Crystal & Symmetry & Functional & D_calc [g/cm3] & Signed distance to the hull of all other phases (positive above) [meV per atom] & Cohesive energy Ec [eV/atom] & Density of states at the Fermi level [per eV per atom] \\
\hline
V6GaAs & Pm-3 & r2SCAN+rVV10 & 7.11 & 23 & 4.84 & 1.27 \\
AgCuHgGeTe4 & I-4, no. 82 & r²SCAN & 6.52 & 2 & 2.66 & 0.03 \\